DFT results

Calculations on an O atom (neighbours Zn at 2.02 Å (which has 3 O), Zn at 2.04 Å (4 O), In at 2.12 Å (5 O), In at 2.18 Å (5 O); 2.82 Å from the defect) at an O vacancy holding one H (charge +1; as H on metal; the missing O was bonded to 2 In and 2 Zn; nearest metals In at 1.9 Å, Zn at 2.0 Å, Zn at 2.4 Å, In at 2.6 Å and Ga at 3.5 Å) in amorphous In-Ga-Zn oxide (In:Ga:Zn = 5:1:3) with HSE06 ΔSCF on r2SCAN geometries (remark: not checked against measurements; a learned potential made the glass; without the cell's charged background, about 0.2 eV higher per unit of positive charge) yield an O 1s core-level binding energy shift relative to the O average in the defect-free film of 0.44 eV.